[r2SCAN] tetragonal GdCuAs₂ (P4/nmm, tetragonal): mean energy of the filled arsenic 4s states measured from the Fermi level = -11.02 eV, As 4p orbital occupancy per atom = 3.7, mean energy of the filled arsenic 4p states measured from the Fermi level = -3.19 eV
[r2SCAN] Ni4GaGe3 (Pmc21): unscreened free-electron (Drude) plasma energy = 4.56 eV, lowest principal unscreened plasma frequency = 2.96 eV, lowest bulk plasmon energy = 17.82 eV, Q_LSP (−ε′/ε″) at 633 nm = 0.08, solar absorptance of an opaque sample = 41 %, daylight transmittance of a 10 nm film = 28 %